Simulation summary

Formula  Symmetry  System  Functional  Remark  Result  lab value
rutile-type silicon dioxide(1 1 0) surface  -  slab thickness = 8.9 Å  DFT-PBE  -  electron affinity (EA) 4.27 eV  SiO2 (amorphous): electron affinity = 0.9 eV (298 K)
MgZnSn2O6  No. 146  -  RPBE  -  calculated maximum bandgap in the neighbourhood of the Fermi energy 2.187 eV; calculated gap between the highest occupied and lowest unoccupied levels 2.187 eV  -
MoW5  Cmmm  (010) surface, 20.2 Å film  DFT (LDA)  doubtful: it includes the strain energy of another functional's geometry  surface energy per unit area 3.86 J/m²  -
TaMoS2Se2  No. 187  neutral S vacancy, periodic cell with 24 atoms  PBE+D3(BJ)  -  near-Fermi-level density of states (DOS, window half-width ≈ 0.4 eV) 0.251 states/eV per atom  -
YScN2  No. 123  C at the N position (next to 4 Sc and 2 Y), substituted fraction x = 1/16  DFT-PBE  doubtful: it includes the strain energy of another functional's geometry  substitutional energy 3.47 eV  -
bismuth oxyselenide(1 0 0) surface  No. 139  slab thickness = 7.7 Å  DFT-PBEsol  -  electron affinity (EA) 3.48 eV  -
Li3TlTeSe2  P4/mmm  -  revPBE  -  mean atomic volume 28.5 Å^3/atom  -
WZrS3Se  -  sheet  DFT-r2SCAN  doubtful  workfunction 5.94 eV  -